Calculated properties

LaSiAs3(100) slab (Pna21, no. 33), terminated by 2 As over Si
functional: r2SCAN meta-GGA
work function φ: 4.2 eV